Computed values

Calculations on Ga3BP4 in R3m (+1% uniaxial strain along [0001]) with PET-MAD-S 1.6 (machine-learned potential) yield an energy relative to the unstrained cell of 1.150 meV/atom and a uniaxial stress, positive in tension of 2.043 GPa.
Calculations on ordered GaAs0.2Sb0.8 in I-4m2, no. 119 with r2SCAN (remark: without LO-TO splitting) yield a highest zone-center phonon of 244 cm⁻¹.
Calculations on Ca2AlTaO6 in R-3, no. 148 with SevenNet-0 (machine-learned potential) yield a formation energy of -3.10 eV per atom.
Calculations on V7Pt in Im-3m, no. 229 with r2SCAN yield a density of 8.582 g/cm³, a mean distance to the nearest neighbour of 2.588 Å, a lattice constant a of 5.977 Å and a mean distance from the Pt site to its 8 nearest neighbours of 2.588 Å.
Calculations on Cd2SrS3 in Immm, no. 71 with SOGGA11 yield a formation energy of -0.96 eV per atom.
With HSE06, we obtain for Sc3In2Ga in P4/mmm a calculated band gap of 0.00 eV.
With RPA@r2SCAN, we obtain for Ta2MoB4 in Immm, no. 71 a formation energy of -0.63 eV per atom.
With r2SCAN, we obtain for LiNbO2 in P63/mmc (-3% uniaxial strain along [11-20]) (remark: without LO-TO splitting) a highest zone-center phonon of 730 cm⁻¹.
With PBEsol+SOC, we obtain for MgZrAuAg in F-43m, no. 216 a volume of 18.3 Å³ per atom.
Calculations on YBiO4 in I4_1/amd, no. 141 with r2SCAN yield a lowest optical phonon at the zone centre (negative if imaginary) of -29.84 cm⁻¹, a mean electronic relative permittivity of 4.793 and a long-wavelength refractive index (mean over directions) of 2.189.
Calculations on VWSe3Te in P3m1, no. 156 with rVV10 (remark: without LO-TO splitting) yield a highest zone-center phonon of 319 cm⁻¹.
Calculations on Sn3Ge8Pb in P3m1 (-2.25% biaxial strain in the (11-20) plane, other dimensions held) with PBEsol yield a lowest optical phonon at the zone centre (negative if imaginary) of 20.51 cm⁻¹.
Calculations on Ru2Ni in P-3m1, no. 164 with PET-OMat-S (machine-learned potential) yield a formation energy of 0.15 eV per atom.
With r2SCAN, we obtain for CsIF6 in R-3 (-2% biaxial strain in the (10-10) plane) an energy relative to the unstrained cell of 1.595 meV/atom and a mean in-plane stress, positive in tension of -0.709 GPa.
With PET-OMat-S (machine-learned potential), we obtain for ordered Sn0.5Ge0.5 in P-6m2, no. 187 a volume of 30.3 Å³ per atom.
With LDA, we obtain for Ta3AsP2 in P-6m2, no. 187 a density of states within about 0.2 eV of the Fermi level of 0.158 states/eV per atom.